Simulation summary

formula & space group & system & functional & remark & result \\
\hline
ZrVO4 & P2/c & neutral Zr vacancy, 24-atom cell & DFT (r2SCAN) & - & calculated widest gap near the Fermi level 2.376 eV; calculated gap between filled and empty levels 2.376 eV \\
NiAs-type SnPt & P6$_3$/mmc, #194 & As replacing Sn (AsSn), substitution level 1/24 & DFT (LDA) & - & density of states within about 0.4 eV of the Fermi level 0.351 states/eV per atom \\
Cu$_2$RhSc$_3$ & P$\bar{3}$m1, #164 & (10$\bar{1}$0) facet, 7.8 Å thick film & hybrid DFT (HSE06) & - & work function 3.41 eV \\
RuBaO$_3$ & Imma, #74 & - & MS-PBEl & doubtful: it includes the strain energy of another functional's geometry & energy of formation -1.71 eV per atom \\
GaPd$_4$Y$_5$ & P4/mmm, #123 & (110) facet, 4.9 Å thick film & DFT (r2SCAN) & - & surface energy 1.08 J/m² \\
In$_3$Ag & P$\bar{6}$m2, #187 & (11$\bar{2}$0) facet, 9.7 Å thick film & DFT-PBEsol & doubtful: the cells may differ in a second way, such as a distortion that only some of them made, so their differences needn't come from the stated change & surface energy 0.40 J/m² \\
TaLuO$_4$ & P2/c, #13 & S replacing O (SO) (4-fold site), substitution level 1/16 & DFT-PBEsol & - & substitution energy 4.25 eV \\
Bi2Se2Te & Immm & (100) surface, 12.7 Å film & DFT-PBEsol & - & electron affinity 4.47 eV \\
Ca4SnP & P4/mmm & (101) surface, 16.4 Å film & DFT-PBEsol & - & density of states within about 0.2 eV of the Fermi level 0.468 states/eV per atom \\
PdScLiGe & F$\bar{4}$3m, #216 & (110) facet, 8.8 Å thick film & TPSS & doubtful: it includes the strain energy of another functional's geometry & surface energy 1.17 J/m² \\
Sn$_2$YCa & P4/mmm, #123 & - & hybrid DFT (HSE06) & - & elastic constant C33 107.3 GPa; elastic constant C44 25.17 GPa; Poisson's ratio (Hill average) 0.290 \\
RuMoNb$_3$ & Cmcm, #63 & - & vdW-DF-cx & - & density of states within about 0.2 eV of the Fermi level 0.473 states/eV per atom \\
Co3Ni2 & R-3m & (11-20) surface, 3.7 Å film & DFT-PBEsol & - & work function 4.56 eV \\
WNb$_3$CN$_3$ & P3m1, #156 & (11$\bar{2}$0) facet, 7.3 Å thick film & BEEF-vdW & doubtful: it includes the strain energy of another functional's geometry & surface energy 3.08 J/m² \\
Mo$_2$W$_3$V$_3$ & Immm, #71 & (100) facet, 7.7 Å thick film & DFT (r2SCAN) & - & mean distance to the nearest neighbour 2.523 Å; distance between the film's outermost nuclei 6.299 Å; shortest distance between two atoms 2.357 Å \\
AuCaBa$_2$ & R3m, #160 & - & r2SCAN+SOC & doubtful: it includes the strain energy of another functional's geometry & energy of formation -0.37 eV per atom \\
Cu$_2$Ag$_2$Co$_3$ & I4mm, #107 & (100) facet, 5.3 Å thick film & HISS & - & density of states within about 0.2 eV of the Fermi level 0.256 states/eV per atom; spin polarisation near the Fermi level -1.79 %; largest spin moment on one atom 2.005 μB \\
ZnAg$_2$F$_5$ & Cmcm, #63 & (010) facet, 10.8 Å thick film & hybrid DFT (HSE06) & - & density of states within about 0.2 eV of the Fermi level 0.302 states/eV per atom \\
CuPt$_2$Hf & - & (100) film, ~8 Å slab cut parallel to {110} of the tetragonal parent structure, with Li occupying the outermost Cu sites & MS-B86bl & - & work function 4.12 eV \\
TaSi$_7$C$_8$ & Cm, #8 & neutral antisite Ta on the Si sublattice (TaSi) (site 7 of 7), 32 atoms/cell & hybrid DFT (HSE06) & - & density of states within about 0.4 eV of the Fermi level 0.173 states/eV per atom \\
PtIrSnO$_6$ & Cm, #8 & - & r2SCAN+D3(BJ) & - & density of states within about 0.4 eV of the Fermi level 0.322 states/eV per atom; spin polarisation near the Fermi level -41.64 %; largest spin moment on one atom 0.660 μB; energy of mixing from SnPt2O6 and SnIr2O6 in the C2/m structure 4.070 meV/atom \\
Zr2MoGe2 & P4/mbm & - & DFT (r2SCAN) & - & lattice constant a 6.827 Å; lattice constant c 3.832 Å; density 7.878 g/cm³; mean distance to the nearest neighbour 2.625 Å; shortest distance between two atoms 2.540 Å \\
Sn$_2$AsTe & P$\bar{3}$m1, #164 & - & HSE03 & - & density of states within about 0.4 eV of the Fermi level 0.413 states/eV per atom \\
MoNiB2 & - & (001) film, about 13 Å thick (on the ordered crystal's own axes), with Co for the outermost Ni & HSE12 & - & net moment 0.13 μB per atom \\